Calculated properties

crystal & symmetry & system & method & remark & result \\
\hline
HfO2 & Pca21 & N on O's site next to interstitial H, charge +2, at a 3-fold site of O, C1 symmetry, local vibrational mode: the 3rd highest of 4, a bend or wag of H across its bond to N & HSE06 at r2SCAN's lattice & - & harmonic vibrational frequency 911 cm⁻¹ \\
the gas-phase dissociative ionization e⁻ + SnCl2(OiPr) → SnCl2⁺ + OiPr + 2 e⁻ & - & - & CCSD(T)//ωB97X-D3(BJ) & not checked against measurements & thermochemical threshold at 0 K 11.49 eV \\
Cl-doped 2H-WSe2 (P63/mmc, 6.25% of Se sites substituted, 2.0×10²¹ cm⁻³) & - & bulk layered crystal, periodic array of neutral dopants, at the undoped r2SCAN+rVV10 lattice, no spin-orbit coupling & TASK on r2SCAN+rVV10 geometries & the same calculation in HSE06 missed its lab check & c-axis optical effective mass of the undoped host at the same electron density in the rigid-band approximation 0.894 m0; free-carrier optical mass for light polarized perpendicular to c (rigid-band host, equal electron concentration) 0.561 m0 \\
the reaction HCOOH* → HCO* + OH* on Mo(110) precovered with 6.2 O per nm² & - & 1.12 nm² cell & rev-vdW-DF2 & the layer rearranges into a higher form than its reference, and a lower one may exist & C-O separation at the saddle point for the dissociating bond 1.90 Å; transition-state imaginary-mode wavenumber with immobile slab atoms, sign dropped 390 cm⁻¹; net Bader charge of the adsorbate at the transition state -1.13 e; ΔZPE‡ (forward) -0.07 eV \\
initially bare TiN(111), ending in Ti, then modified (N replaced by 3 Cl: 3.2 per nm²) & - & recoil ejection of Cl from the surface, kick along the outward normal to the Cl atom, which has 3 Cl-Ti bonds to the surface and is outermost, 0.93 nm² cell at 0 K, one trajectory after a recoil of 5.047 eV & r2SCAN molecular dynamics & - & rise in potential energy 107.48 fs into the simulation 3.85 eV \\
A-La2O3 & - & H(i)-Al(La) complex, charge +1, C1 but nearly Cs symmetry, local vibrational mode: the 7th highest of 7, shared by the defect's Al and H & DFT (r2SCAN) & - & fraction of the mode's kinetic energy localized on the defect's H atom 0.52; normalized kinetic energy distribution (KED) weight in the mode for a neighboring O atom 1.80 Å away from the defect's Al 0.23; fraction of the mode's kinetic energy localized on the defect's Al atom 0.13; fraction of the mode's kinetic energy on an O atom 1.79 Å from the defect's Al (larger fraction of 2 such atoms) 0.05; kinetic energy distribution (KED) fraction for the more weakly contributing of 2 O atoms located 1.79 Å from the defect Al 0.03; inclination to the c axis of the motion of the hydrogen atom in the defect 87 ° \\
SiH2CH3/TaSi2(10-12) (Si termination, CH3 precoverage 7.9 nm⁻²) & - & 1.53 nm² cell & optB88-vdW//rev-vdW-DF2 & the same calculation in rev-vdW-DF2 missed its lab check on clean surfaces; the surface itself rearranges; the layer rearranges into a higher form than its reference, and a lower one may exist; an adsorbed state may be short-lived; the layer has a lower arrangement that the search missed & reaction energy to form it from the gases CH4, SiH4 and H2 0.33 eV; change in E_ads with respect to the pristine surface (positive = less strongly bound) 0.95 eV \\
clean Al(111) & - & reaction TaCl5 → TaCl4* + Cl* (dissociative adsorption), 1.10 nm² cell & r2SCAN+rVV10 & not checked against measurements & adsorption energy before reaction, E(adsorbed) − E(separated) -1.30 eV; reaction energy relative to the separated reactants -1.63 eV; E_rxn at the most stable site found (product vs. separated reactants) -1.85 eV \\
In-Zn-O in the amorphous phase (In:Zn at. ratio 1:5) & - & O atom (bonded to 2 In and 2 Zn at 1.88 to 2.17 Å), defect-free, quenched sample 3 & r2SCAN with semicore states & such values missed their lab check; a learned potential made the glass & electric quadrupole coupling constant C_Q of the O-17 nucleus -1.97 MHz \\
AlN & - & Ru(Al), charge 0, spin 1/2, about C1 symmetry, nucleus: Al with 4 N at 1.84 to 1.89 Å, 3.21 Å from the atom with the most spin & PBEsol on HSE06 geometries & - & e²qQ/h of ²⁷Al -2.39 MHz; atomic spin population (Voronoi partitioning) 0.020 electrons \\
2H-MoTe2 & P63/mmc & Co on Mo's site & r2SCAN+rVV10 & - & cobalt Bader net charge at a total defect charge of +1 0.12 e; cobalt Bader net charge at a total defect charge of 0 0.13 e; cobalt Bader net charge at a total defect charge of -1 0.16 e; cobalt Bader net charge at a total defect charge of -2 0.16 e \\
α-cristobalite SiO2(101) surface with 4.9 single silanol groups per nm² & - & band of the skeletal bend at CH bonded to two C and Hf (the lower in wavenumber of 2 such; 2 modes per cell) at the reacting site before the step O-Hf(C5H5)(OH)2* + H2O → O-Hf(OH)3* + CpH (earlier: HfCp(NMe2)3 binds at O-H and loses NMe2 as HNMe2, then H2O replaces the grafted group's NMe2 with OH, releasing HNMe2 (twice)), 1.6 nm² cell & DFT-PBEsol & not checked against measurements & IR intensity per cell from the dynamic dipole normal to the surface 0.5 km/mol \\
thermal ALD of TiSi2 from TiF4 first, then SiCl4, then H2, on an Si-terminated C49-TiSi2(021) surface with a < c < b & - & doses: 10 Pa for 2 s then 100 Pa for 10 s then 100 Pa for 10 s, with 5 s purges & a mean-field microkinetic model on r2SCAN+rVV10//rev-vdW-DF2 (worse than guessing on published processes) & this model missed its lab check; some by-products' volatility is assumed; no growth of TiSi2; that may be false, as this functional puts deposition too far uphill & net number of Si atoms deposited per unit area per cycle at 300 °C 0.00 atoms/nm²; net number of Ti atoms deposited per unit area per cycle at 300 °C 0.00 atoms/nm² \\
substitutional defect W_Se in an unsupported 2H-MoSe2 sheet one monolayer thick & - & - & r2SCAN+rVV10 with spin–orbit coupling & such values missed their lab check & (2+/+) thermodynamic transition level above the valence band edge -0.52 eV; (2+/+) thermodynamic transition level below the conduction band edge 1.99 eV; ε(+2/+1) vs. vacuum -6.00 eV; (+/0) thermodynamic transition level above the valence band edge 0.39 eV; (+/0) thermodynamic transition level below the conduction band edge 1.07 eV; ε(+1/0) vs. vacuum -5.09 eV \\
initially bare 4H-SiC(11-20), after adsorbing 14.9 S per nm² & - & 1.07 nm² cell & r2SCAN+rVV10 & a rebuilt layer, which a real surface needn't reach & average Bader charge, before surface modification, on surface Si atoms that receive 1 added S 2.86 e; average Bader charge on surface Si atoms with 1 added S, after surface modification 2.83 e; average initial length of the Si–C back bonds left unbroken by the modification, for surface Si atoms that bond to 1 added S 1.863 Å; mean bond distance from surface Si carrying 1 added S to its back-bonded C neighbors, intact bonds, after modification 1.876 Å \\
zinc-blende InP & F-43m & Be on In's site next to S on P's site, charge 0, atom: In with 3 P at 2.54 to 2.56 Å and 1 S at 2.64 Å, 2.6 Å from the defect & r2SCAN ΔSCF & such values missed their lab check, which had only other elements; one k-point can split like atoms by about 0.3 eV & EB(In 3d) − EB(In 3d, perfect crystal) 0.34 eV; initial-state term of ΔEB(In 3d) (defective minus perfect crystal) 0.29 eV; final-state contribution to the In 3d core-level shift relative to the perfect crystal 0.05 eV \\
amorphous InGaZnO4 surface with 6.9 OH groups per square nanometer & - & reaction O-H* + Sn(tBu)(NMe2)3 → O-Sn(tBu)(NMe2)2* + HNMe2 (first ligand exchange), 1.16 nm² cell & r2SCAN+rVV10 & one patch of a glass that a learned potential made & slab HOMO energy vs. vacuum before reaction -5.87 eV; vacuum-referenced LUMO level of the slab prior to the reaction -4.00 eV; μz(TS) − μz(initial surface) per cell with z pointing out of the surface 0.41 e Å \\
ZrSiO4 & I41/amd & La on Zr's site, charge +1, spin 1, about C1 symmetry, nucleus: La with 8 O at 2.30 to 2.60 Å, part of the defect, 4.86 Å from the atom with the most spin & PBEsol on HSE06 geometries & the defect's images may have set the spin's place & atomic spin population (Voronoi partitioning) 0.015 electrons \\
gas-phase TS for protolytic formation of SiH(OH)3 from SiHCl(OH)2 and H2O with release of HCl & - & singlet path & ωB97X-D3(BJ) & - & length of the forming H–Cl bond 2.13 Å; BO_Mayer(H–Cl) of the forming bond 0.12 \\
HfZrO4 & No. 7 & Ag(Hf), net spin 0 μB at charge -1 and 1 μB at charge -2 & HISS & the host also self-traps holes; such values missed their lab check & Eem for hole capture at q = -2 (vertical, if radiative) 0.94 eV; vertical optical transition energy for hole ionization at q = -1 3.42 eV \\
polar orthorhombic (Pca21) Hf0.5Zr0.5O2 with Sn on 6.25% of the cation sites & - & clamped to the polar phase's (111) plane at 0% biaxial strain, in its own lowest orientation, one quasi-random Hf15Zr15Sn2O64 cell & HSE06 on r2SCAN+rVV10 geometries & not checked against measurements & highest occupied state relative to that of the polar Pca2_1 film (anion alignment) 0.00 eV; ΔE_CBM vs polar Pca21 film (anion alignment) 0.00 eV \\
isolated slab with 6 metal-atom layers built from bulk P42/nmc Hf0.5Zr0.5O2 in the (101) orientation & - & indexed on a 3.6 × 3.6 × 5.2 Å cell, Hf and Zr in alternate planes, bare, doped with 1 Mg for Hf and 1 O vacancy per 45 Å² cell, dopants in the middle layers & LDA on r2SCAN+rVV10 geometries & not checked against measurements; includes the doped film's leaving its phase & ΔE_sol for host + rock-salt MgO → Mg-doped host + monoclinic HfO2 0.611 eV per Mg; magnitude of the change in the vacuum-level step ΔE_vac due to doping 0.08 eV \\
O2 on the Al-terminated (100) surface of NiAl & - & - & rev-vdW-DF2 & some starts fell apart, so it may be short-lived & adsorption-induced change in zero-point energy 0.04 eV; Bader charge on the adsorbate (net) -1.61 e; change in work function due to adsorption of one adsorbate per 1.0 nm² 0.58 eV; wavenumber of the stiffest harmonic adsorbate mode 806 cm⁻¹ \\
wurtzite GaN with Sr on 12.5% of the cation sites and Sn on 12.5% of the cation sites & - & stress-free, one quasi-random Ga36Sr6Sn6N48 cell, uniform polarization reversal through the layered hexagonal structure & r2SCAN+rVV10 & not checked against measurements & polarization reversal barrier 382.5 meV per formula unit; energy of the switched state referenced to the as-built state, dopants staying on the same sites -6.7 meV per formula unit; spontaneous polarization Ps (half the switched charge along c) 120.8 μC cm⁻² \\
clean Ti(0001) & - & ordered monolayer of the carboxylic acid C5H10O2 (R-COOH → RCOO* + ½ H2, R = butyl), 4.49 molecules per nm², 1 per cell & BEEF-vdW on rev-vdW-DF2 geometries & not checked against measurements; r2SCAN+rVV10's magnetism here may be an artefact & bare-substrate work function 4.53 eV \\
a-TiO2 & - & one N2 molecule, at one cell's lowest site, centred 2.21 Å from the nearest atom of the undisturbed glass, closest contact N to O 2.34 Å, at rest & r2SCAN+rVV10 & a learned potential made the glass & QTAIM charge of the molecule -0.07 e; molecular bond distance d_mol 1.114 Å; largest shift in position of a host atom 0.41 Å; strain energy of the glass network 0.47 eV \\
the aqueous equilibrium [Mn(C2H4NO2)(H2O)4]⁺ + C2H4NO2⁻ ⇌ [Mn(C2H4NO2)2(H2O)2] + 2 H2O & - & ligand, in any protonation state: glycinate & PBE0-D3(BJ)/SMD//B3LYP-D4 with 12 explicit outer waters & the same calculation in ωB97M-V/SMD missed its lab check; the method's mean absolute error on like measurements is 3.3 log units & base-10 logarithm of the binding constant K at 25 °C 2.7 \\
GaN(10-10) carrying 6.1 × 10¹⁴ HCl cm⁻² on a termination of one OH per top Ga and one H per top N & - & removal of one surface atom as NH3(g), 0.99 nm² cell & rev-vdW-DF2//r2SCAN+rVV10 & not checked against measurements; a rebuilt layer, which a real surface needn't reach; an upper bound & removal energy at the easiest site found, with any ligands taken from the surface 1.33 eV \\
oxygen vacancy near the a-La2O3/a-HfO2 interface & - & 4.9 Å into the amorphous La2O3 from interface 1, at a site bonded to 4 La & DFT (r2SCAN) & one site in one model; a lower electronic state wasn't relaxed; not converged with the cell's size; the same calculation in HSE06 missed its lab check & defect effective U parameter centered on charge state 0 0.48 eV \\
otherwise H-terminated Ge(001)-(2×1) & - & reaction GeH3CH3(g) → GeH2CH3* + H* (dissociative adsorption) at the two atoms of one dimer (bare Ge and bare Ge), 2.56 nm² cell & r2SCAN+rVV10 & this method missed its lab check on barriers & Ea from the adsorbed state 0.60 eV; energy of the transition state above the separated reactants 0.06 eV; reverse activation energy 1.95 eV; effective energy barrier (largest climb from any state to any later state on the path) 0.60 eV \\
a-As2Se3 & - & one triplet O2 molecule, at one cell's lowest site, centred 2.86 Å from the nearest atom of the undisturbed glass, closest contact O to Se 3.15 Å, at rest & r2SCAN+rVV10 & a learned potential made the glass; the search can miss sites where the gas takes an electron or reacts & QTAIM charge of the molecule -0.08 e; proportion of the isolated molecule's spin that remains localised on it 0.97; molecular bond distance d_mol 1.227 Å; largest shift in position of a host atom 0.31 Å; strain energy of the glass network 0.05 eV \\
gaseous SF3Br & - & name: bromotrifluorosulfur & G0W0@ωB97X-D3(BJ)//ωB97X-D3(BJ) & - & ionisation energy of occupied level 7, counted from the highest, degenerate levels grouped 16.0 eV; ionisation energy of occupied level 8, counted from the highest, degenerate levels grouped 17.4 eV; ionisation energy of occupied level 9, counted from the highest, degenerate levels grouped 18.7 eV; ionisation energy of occupied level 10, counted from the highest, degenerate levels grouped 19.5 eV; ionisation energy of occupied level 11, counted from the highest, degenerate levels grouped 19.7 eV \\